AgIn (space group Pmmn, no. 59) by r²SCAN → real part of the dielectric function at 633 nm -24, Im(ε) at 633 nm 21
FeV2O6 (space group P21/c) by HSE06 → calculated Eg (direct) 2.27 eV
Fe3CrV2(PO4)6 (space group P1, no. 1) by r2SCAN+U shifted to the HSE06 gap → long-wavelength refractive index 1.80, electronic dielectric constant 3.24, real refractive index (589 nm) 1.84, optical anisotropy Δn in the long-wavelength limit 0.058, double refraction for 589 nm light 0.066, Abbe coefficient 24
LiTlUS3 (space group Cmcm) by r2SCAN shifted to the HSE06 gap → long-wavelength refractive index 2.36, electronic dielectric constant 5.55, real refractive index (589 nm) 2.50, optical anisotropy Δn in the long-wavelength limit 0.185, double refraction for 589 nm light 0.261, E_onset (direct absorption, α = 1/μm) 2.51 eV
PmTmCl3 (space group C2/m, no. 12) by r2SCAN+rVV10 → electron DOS effective mass 4.9 m_e, 300 K effective density of conduction-band states NC 2.7e+20 per cm³, energy offset of the second conduction band from the first 0.01 eV, hole effective mass mh* 2.1 m_e, hole density-of-states effective mass 4.8 m_e, 300 K effective density of valence-band states NV 2.6e+20 per cm³
LaCuSnS3 (space group Pnma, no. 62) by r²SCAN → electron effective mass 0.49 m_e
Au7P10I (space group P-31m, no. 162) by r²SCAN → bulk modulus B 92 GPa
Pd5Cu2Ag (space group I4/mmm, no. 139) by r²SCAN → ⟨ε2^inter⟩ (800–2500 nm) 30
CaLaGa3 (space group Cmcm, no. 63) by r²SCAN → interband contribution to ε2 at 3 eV 10, interband contribution to ε2 at 5 eV 8.4
Ba2Rh2In3 (space group C2/m, no. 12) by r²SCAN → In 5p orbital occupancy per atom 2.3, DOS-weighted average of E − EF over occupied In 5p states -2.53 eV
Rb2(N3)I (space group P4/mbm, no. 127) by r2SCAN+rVV10 → principal EFG component Vzz at the Rb site 0.52 ×10²¹ V/m², quadrupole asymmetry parameter for rubidium 0.00, Rb quadrupolar coupling constant CQ (absolute value) 1.69 MHz, position of the highest-frequency peak in the rubidium NQR spectrum 0.846 MHz, principal EFG component Vzz at the I site 2.23 ×10²¹ V/m², quadrupole asymmetry parameter for iodine 0.48
ZrPd2Bi (space group P4/mmm, no. 123) by r²SCAN → density of states at the Fermi level 0.34 per eV per atom